Computed values

Task: estimate the r²SCAN result for a neutral Hf vacancy in HfTa2NbC4 (Cmmm) (32-atom cell).
Answer: mean outward NN displacement Δr around the defect 0.033 angstrom and greatest distance moved by any host atom 0.108 angstrom

Task: estimate the SCAN result for Sc substituting for La in KLaTi2O6 (Amm2) (1 in 4).
Answer: calculated maximum gap around the Fermi energy 2.613 eV and calculated occupied-unoccupied gap 2.613 eV

Q: What does PBEsol give for a (11-20)-oriented AlGaNP surface (P3m1) (7.0-Å-thick slab)?
A: The ionization potential (IP) is 5.29 eV.

Task: estimate the PBE result for a neutral Ge vacancy (site 1 of 8) in ordered Si0.5Ge0.5 (P21) (Ge-rich limit, 32-atom supercell) (remark: doubtful).
Answer: formation energy E_f 2.58 eV

Task: estimate the revPBE result for a sheet of ordered WS0.5Se1.5 (P2/m) (1 layer thick) (remark: doubtful).
Answer: ionization potential (IP) 5.18 eV

Q: What does PBEsol give for HgMg3S2Te2 (P3m1)?
A: The ΔE_f is -0.85 eV per atom.

Q: What does r²SCAN+rVV10 give for a sheet of BN (P-6m2) (3-layer)?
A: The conduction band minimum below the vacuum level is 1.05 eV.
Experimentally, BN (cubic, F-43m) has an electron affinity of -0.3 eV.

Q: What does PBE give for a sheet of HfS3SeZr (remark: doubtful: it includes the strain energy of another functional's geometry)?
A: The mixing energy relative to isostructural HfZrSe4 and HfZrS4 sheets is 1.725 meV per atom.

Task: estimate the optB88-vdW result for a (100)-oriented NbO4V surface (Imm2) (4.0-Å-thick slab) (remark: doubtful: it includes the strain energy of another functional's geometry).
Answer: surface energy γ 0.56 J/m2

Task: estimate the r²SCAN result for neutral interstitial Nb in Na2NbO6Ta (C2) (30-atom supercell, referenced to the pure elements).
Answer: formation energy E_f 3.06 eV

Q: What does LDA give for NiAs-type SnCu (P63/mmc)?
A: The length of lattice vector a is 4.077 angstrom and the lattice constant c is 4.936 angstrom.
Experiment gives it a = 4.198, c = 5.096 Å (NiAs type).

Task: estimate the PBEsol result for Al6AsP3Sb2 (C2).
Answer: polycrystalline longitudinal sound velocity 5.986 km s⁻¹, transverse sound velocity v_t of the polycrystalline aggregate 3.322 km s⁻¹ and Debye temperature from elastic constants 384.4 K

Q: What does r²SCAN give for a neutral Ca vacancy in CaCu5 (P6/mmm) (Cu-rich limit, 36-atom supercell) (remark: doubtful: it includes the strain energy of another functional's geometry)?
A: The formation energy E_f is 2.14 eV.

Q: What does PBEsol give for a (110)-oriented GeIrNiSi surface (Pmm2) (4.5-Å-thick slab)?
A: The work function Φ is 5.01 eV.

Task: estimate the PBEsol result for AlGaN4Sc2 (P4/mmm).
Answer: min. optical phonon freq. at Γ (imag. as negative) 118.0 cm-1

Q: What does r²SCAN give for P substituting for O in TiO2-II (Pbcn) (1 in 16) (remark: doubtful: it includes the strain energy of another functional's geometry)?
A: The substitutional energy is 6.78 eV.